Computed values

LAK on r²SCAN geometries predicts that a Zn atom (bonded to 3 O; to 4 O without the defect; 3.29 Å from the defect) at interstitial H (charge -1; as H on metal; nearest metals In at 1.9 Å, In at 2.1 Å, Ga at 3.1 Å, Zn at 3.3 Å and Zn at 3.5 Å) in low-density amorphous InGaZnO<sub>4</sub> (5.24 g/cm³) (remark: such values missed their lab check; a learned potential made the glass; usually not the lowest form at this charge) has an electric quadrupole interaction constant C_Q(⁶⁷Zn) of 47.2 MHz.
r²SCAN+rVV10 predicts that the band of the Si-Cl stretch of Cl bonded to Si (mixed with the motion of the slab's own bonds; 2 modes per cell) at the reacting site after the step SiH2Cl2(g) → SiH2Cl* + Cl* (at two bonded surface atoms (bare Si and bare Si)) on otherwise H-covered Si(110) (1.3 nm² cell) (remark: the product may have lower forms) has an intensity-weighted band center in the harmonic approximation of 537 cm⁻¹ and a harmonic band position after H → D exchange of 530 cm⁻¹.
r2SCAN gives an extra Cu atom in amorphous MgSiO3 (charge -1, mean over cells' lowest sites) (remark: a learned potential made the glass) a Bader charge of Cu of -0.28 e and a net magnetic moment (spin) of 0 μ_B.
HSE06 gives Pd at the In position in zinc-blende indium monophosphide (remark: less sure for a partly filled d or f shell; a charge may not be stable) a charge-state transition level (-1/-2) referenced to the VBM of 1.25 eV and a charge-state transition level (-1/-2) under the CBM of 0.17 eV.